Ir2SnGe in P-6m2, 1 + 1 superlattice by revTPSS => mean atomic volume 17.6 Å³/atom
intermetallic WIr2 in C2/m by r2SCAN+D3(BJ) => mean atomic volume 14.5 Å³/atom
intermetallic PdAu in P-3m1, 3/3 superlattice by r²SCAN => mean atomic volume 16.4 Å³/atom
Heusler MnCo2Ge by r²SCAN => mean atomic volume 11.6 Å³/atom
ordered Na0.5Li0.5BC in P-3m1, 1/1 superlattice by r²SCAN => mean atomic volume 8.5 Å³/atom
Cu1 In1 S1 Se1 in P-4, 2/2 superlattice by r²SCAN => mean atomic volume 22.8 Å³/atom
ordered Zr0.5Hf0.5O2 in I41/a by LDA => mean atomic volume 10.7 Å³/atom
Pd2Pt2CoNi in P4mm, 1 + 1 superlattice by PET-OMat-S (machine-learned potential) => mean atomic volume 14.0 Å³/atom